rhombohedral BaBiO$_3$ (barium bismuthate) (R-3, #148) was studied in r2SCAN meta-GGA, where its number of electrons in occupied 2p states per O atom equals 5.0 and its barycentre of the filled part of the O 2p band referenced to the Fermi energy equals -3.14 eV. Within r2SCAN+rVV10, trigonal MnTeS (P3m1, #156) is found to have a number of electrons in occupied 3d states per Mn atom of 5.4, a barycentre of the filled part of the Mn 3d band referenced to the Fermi energy of -3.46 eV, a number of electrons in occupied 5s states per Te atom of 1.9, a barycentre of the filled part of the Te 5s band referenced to the Fermi energy of -11.44 eV, a number of electrons in occupied 5p states per Te atom of 4.2 and a barycentre of the filled part of the Te 5p band referenced to the Fermi energy of -3.07 eV. Within r2SCAN+U+rVV10, monoclinic InCrF$_4$ (C2/m, #12) is found to have a number of electrons in occupied 2p states per F atom of 5.6 and an occupied F 2p band center relative to the valence band maximum of -6.20 eV. rhombohedral PaHBr$_2$ (R3m, #160) was studied in r2SCAN+rVV10, where its number of electrons in occupied 4p states per Br atom equals 5.1 and its barycentre of the filled part of the Br 4p band referenced to the Fermi energy equals -5.26 eV.